triclinic Fe₃As₂O₈ in P-1, No. 2, +2% (001) biaxial strain / optB88-vdW+U / calculated E_gap 1.83 eV
B2 TiAu in Pm-3m, No. 221, at 2.5 GPa / r²SCAN / calculated E_gap 0.00 eV
trigonal SrPbZn₂O₂S₂ in P3m1, No. 156 / vdW-DF3-opt2 / calculated E_gap 2.20 eV
In4Ga3P3As4 in R3m, at 4.5 GPa / revPBE0 / calculated E_gap 1.73 eV